With LAK on r2SCAN geometries, we obtain for an In atom (neighbours O at 2.13, 2.14, 2.14, 2.15, 2.39 and 2.57 Å; nearest metal Ga at 3.00 Å; 4.71 Å from the defect) at an O vacancy (charge +1; the missing O was bonded to 1 Ga and 2 Zn; nearest metals Ga at 1.6 Å, Zn at 2.0 Å, Zn at 2.4 Å, Ga at 2.7 Å and Ga at 2.7 Å) in amorphous InGaZnO4 (cooled at 270 K/ps) (remark: a learned potential made the glass; this form is never the stable one in HSE06) a N_s↑ − N_s↓ in the atom's PAW sphere of 0.002 electrons, an on-site p spin magnetisation within the PAW radius of 0.001 electrons and a n_d↑ − n_d↓ in the atom's PAW sphere of 0.000 electrons.
With LAK on r2SCAN geometries, we obtain for an O atom (neighbours Ga at 1.83 Å (which has 4 O), Ga at 1.86 Å (4 O), Zn at 2.06 Å (4 O); 2.62 Å from the defect) at interstitial H (charge 0; as H on metal; nearest metals Zn at 1.7 Å, Zn at 2.0 Å, Ga at 3.0 Å, Ga at 3.1 Å and Ga at 3.1 Å) in amorphous GaZnO_x (Ga/Zn = 1/1) (remark: a learned potential made the glass; this form is never the stable one in HSE06) a N_s↑ − N_s↓ in the atom's PAW sphere of 0.004 electrons and an on-site p spin magnetisation within the PAW radius of 0.083 electrons.
With r²SCAN, we obtain for a Ga atom (neighbours O at 1.80, 1.85 and 1.86 Å; nearest metal Zn at 2.81 Å; 1.59 Å from the defect) with the most spin in its sphere at an O vacancy holding one H (charge 0; as H on metal; the missing O was bonded to 2 Ga and 1 Zn; nearest metals Ga at 1.6 Å, Zn at 2.1 Å, Ga at 2.3 Å, Ga at 3.1 Å and Zn at 3.1 Å) in amorphous In-Ga-Zn-O (In:Ga:Zn = 1:2:1) (remark: a learned potential made the glass; this form is never the stable one in HSE06) a N_s↑ − N_s↓ in the atom's PAW sphere of 0.076 electrons, an on-site p spin magnetisation within the PAW radius of 0.107 electrons and a n_d↑ − n_d↓ in the atom's PAW sphere of 0.012 electrons.
Calculations on a Ga atom (neighbours O at 1.82, 1.84, 1.89 and 1.91 Å; H at 1.79 Å; nearest metal Ga at 3.05 Å; 1.79 Å from the defect) at interstitial H (charge 0; as H on metal; nearest metals Ga at 1.8 Å, Ga at 2.5 Å, Ga at 2.5 Å, Ga at 2.8 Å and Ga at 3.0 Å) in amorphous-phase Ga2O3 with LAK on r2SCAN geometries (remark: a learned potential made the glass; this form is never the stable one in HSE06) yield a N_s↑ − N_s↓ in the atom's PAW sphere of -0.011 electrons, an on-site p spin magnetisation within the PAW radius of -0.003 electrons and a n_d↑ − n_d↓ in the atom's PAW sphere of 0.025 electrons.
With r²SCAN, we obtain for an In atom (neighbours O at 2.00, 2.05, 2.08 and 2.10 Å; nearest metal Ga at 3.39 Å; 3.41 Å from the defect) at interstitial H (charge 0; as H on metal; nearest metals Zn at 1.7 Å, Ga at 3.0 Å, Zn at 3.4 Å, In at 3.4 Å and In at 3.5 Å) in amorphous In-Ga-Zn-O (In:Ga:Zn = 2:1:2) (remark: a learned potential made the glass; the structure isn't a minimum in HSE06; this form is never the stable one in HSE06) a N_s↑ − N_s↓ in the atom's PAW sphere of -0.001 electrons, an on-site p spin magnetisation within the PAW radius of -0.001 electrons and a n_d↑ − n_d↓ in the atom's PAW sphere of 0.000 electrons.
Calculations on an O atom (neighbours Ga at 1.83 Å (which has 4 O), Zn at 1.96 Å (5 O), In at 2.04 Å (4 O); 2.84 Å from the defect) at an O vacancy (charge +1; the missing O was bonded to 2 In, 1 Ga and 1 Zn; nearest metals In at 2.0 Å, In at 2.0 Å, Ga at 2.2 Å, Zn at 2.5 Å and Zn at 3.6 Å) in amorphous In-Ga-Zn-O (In:Ga:Zn = 1:3:2) with r²SCAN (remark: a learned potential made the glass; this form is never the stable one in HSE06) yield a N_s↑ − N_s↓ in the atom's PAW sphere of 0.006 electrons and an on-site p spin magnetisation within the PAW radius of 0.056 electrons.
Calculations on a Zn atom (neighbours O at 2.03, 2.06, 2.08, 2.14 and 2.48 Å; nearest metal Zn at 2.93 Å; 2.38 Å from the defect) at interstitial H (charge 0; as H on metal; nearest metals Zn at 1.8 Å, Zn at 2.4 Å, Zn at 2.4 Å, Zn at 2.7 Å and Zn at 3.1 Å) in amorphous In-Ga-Zn-O (In:Ga:Zn = 1:1:2) with LAK on r2SCAN geometries (remark: a learned potential made the glass; this form is never the stable one in HSE06) yield a N_s↑ − N_s↓ in the atom's PAW sphere of -0.003 electrons, an on-site p spin magnetisation within the PAW radius of -0.002 electrons and a n_d↑ − n_d↓ in the atom's PAW sphere of 0.005 electrons.
Calculations on an In atom (neighbours O at 2.03, 2.09, 2.12, 2.24 and 2.26 Å; nearest metal Zn at 3.01 Å; 3.2 Å from the defect) at interstitial H (charge 0; as H on metal; nearest metals Zn at 1.8 Å, Zn at 2.0 Å, In at 2.3 Å, In at 3.0 Å and Zn at 3.1 Å) in amorphous InZnO_x (In/Zn = 1/3) with r²SCAN (remark: a learned potential made the glass; the structure isn't a minimum in HSE06; this form is never the stable one in HSE06) yield a N_s↑ − N_s↓ in the atom's PAW sphere of -0.002 electrons, an on-site p spin magnetisation within the PAW radius of -0.001 electrons and a n_d↑ − n_d↓ in the atom's PAW sphere of 0.000 electrons.
With r²SCAN, we obtain for a Ga atom (neighbours O at 1.84, 1.86, 1.86 and 1.97 Å; nearest metal Ga at 2.85 Å; 4.83 Å from the defect) at an O vacancy (charge +1; the missing O was bonded to 3 Ga; nearest metals Ga at 1.8 Å, Ga at 2.1 Å, Ga at 2.6 Å, Ga at 3.1 Å and Ga at 3.1 Å) in amorphous GaZnO_x (Ga/Zn = 5/1) (remark: a learned potential made the glass; this form is never the stable one in HSE06) a N_s↑ − N_s↓ in the atom's PAW sphere of 0.001 electrons, an on-site p spin magnetisation within the PAW radius of 0.001 electrons and a n_d↑ − n_d↓ in the atom's PAW sphere of 0.001 electrons.
With HSE06 on r2SCAN geometries, we obtain for an In atom (neighbours O at 2.07, 2.11, 2.12, 2.18 and 2.19 Å; nearest metal In at 3.08 Å; 4.95 Å from the defect) at an O vacancy (charge +1; the missing O was bonded to 2 In and 2 Zn; nearest metals Zn at 2.2 Å, In at 2.2 Å, In at 2.3 Å, Zn at 2.5 Å and Zn at 3.5 Å) in amorphous In-Ga-Zn oxide (In:Ga:Zn = 2:1:1) (remark: a learned potential made the glass; it may ionize in a larger cell; this form is never the stable one in HSE06) a N_s↑ − N_s↓ in the atom's PAW sphere of 0.003 electrons, an on-site p spin magnetisation within the PAW radius of 0.001 electrons and a n_d↑ − n_d↓ in the atom's PAW sphere of 0.000 electrons.
Calculations on an In atom (neighbours O at 2.08, 2.09, 2.21, 2.27, 2.27 and 2.41 Å; nearest metal Ga at 3.09 Å; 4.67 Å from the defect) at an O vacancy (charge +1; the missing O was bonded to 1 In and 2 Ga; nearest metals In at 2.1 Å, Ga at 2.3 Å, Ga at 2.4 Å, In at 3.1 Å and Ga at 3.5 Å) in amorphous In-Ga oxide (In:Ga = 1:2) with LAK on r2SCAN geometries (remark: a learned potential made the glass; this form is never the stable one in HSE06) yield a N_s↑ − N_s↓ in the atom's PAW sphere of 0.002 electrons, an on-site p spin magnetisation within the PAW radius of 0.000 electrons and a n_d↑ − n_d↓ in the atom's PAW sphere of 0.001 electrons.
Calculations on an O atom (neighbours Zn at 1.84 Å (which has 3 O), Zn at 1.97 Å (4 O), In at 2.00 Å (4 O); 3.33 Å from the defect) at an O vacancy (charge +1; the missing O was bonded to 1 In, 1 Ga and 2 Zn; nearest metals In at 1.8 Å, Zn at 2.2 Å, Zn at 2.6 Å, Ga at 3.0 Å and Ga at 3.6 Å) in amorphous In-Ga-Zn-O (In:Ga:Zn = 3:1:2) with HSE06 on r2SCAN geometries (remark: a learned potential made the glass; this form is never the stable one in HSE06) yield a N_s↑ − N_s↓ in the atom's PAW sphere of 0.003 electrons and an on-site p spin magnetisation within the PAW radius of 0.041 electrons.
With r²SCAN, we obtain for an H atom (neighbours Ga at 1.66 Å (which has 3 O), Zn at 1.80 Å (3 O); nearest O at 2.51 and 2.71 Å) at an O vacancy holding one H (charge 0; as H on metal; the missing O was bonded to 2 Ga and 1 Zn; nearest metals Ga at 1.7 Å, Ga at 2.1 Å, Zn at 2.2 Å, Ga at 3.1 Å and Ga at 3.3 Å) in amorphous GaZnO_x (Ga/Zn = 2/1) (remark: a learned potential made the glass; it may ionize in a larger cell; this form is never the stable one in HSE06) a N_s↑ − N_s↓ in the atom's PAW sphere of 0.013 electrons.
With LAK on r2SCAN geometries, we obtain for a Ga atom (neighbours O at 1.80, 1.81 and 1.90 Å; nearest metal Ga at 3.03 Å; 1.95 Å from the defect) with the most spin in its sphere at an O vacancy (charge +1; the missing O was bonded to 2 In and 1 Ga; nearest metals Ga at 2.0 Å, In at 2.3 Å, In at 2.4 Å, Ga at 2.9 Å and In at 3.5 Å) in amorphous InGaO_x (In/Ga = 3/1) (remark: a learned potential made the glass; it may ionize in a larger cell; this form is never the stable one in HSE06) a N_s↑ − N_s↓ in the atom's PAW sphere of 0.063 electrons, an on-site p spin magnetisation within the PAW radius of 0.062 electrons and a n_d↑ − n_d↓ in the atom's PAW sphere of 0.005 electrons.
With HSE06 on r2SCAN geometries, we obtain for an O atom (neighbours Ga at 1.87 Å (which has 4 O), Zn at 1.92 Å (3 O), Ga at 2.08 Å (5 O), Zn at 2.36 Å (4 O); 3.15 Å from the defect) at an O vacancy holding one H (charge 0; as H on metal; the missing O was bonded to 2 Ga and 1 Zn; nearest metals Ga at 1.7 Å, Ga at 2.0 Å, Zn at 2.2 Å, Ga at 3.3 Å and Ga at 3.3 Å) in amorphous In-Ga-Zn-O (In:Ga:Zn = 1:4:1) (remark: a learned potential made the glass; it may ionize in a larger cell; this form is never the stable one in HSE06) a N_s↑ − N_s↓ in the atom's PAW sphere of 0.008 electrons and an on-site p spin magnetisation within the PAW radius of 0.039 electrons.
With r²SCAN, we obtain for an O atom (neighbours In at 2.06 Å (which has 3 O), In at 2.14 Å (6 O), In at 2.18 Å (6 O); 3.71 Å from the defect) at an O vacancy (charge +1; the missing O was bonded to 4 In; nearest metals In at 2.1 Å, In at 2.2 Å, In at 2.3 Å, In at 2.7 Å and Ga at 3.6 Å) in amorphous InGaO_x (In/Ga = 2/1) (remark: a learned potential made the glass; this form is never the stable one in HSE06) a N_s↑ − N_s↓ in the atom's PAW sphere of 0.003 electrons and an on-site p spin magnetisation within the PAW radius of 0.054 electrons.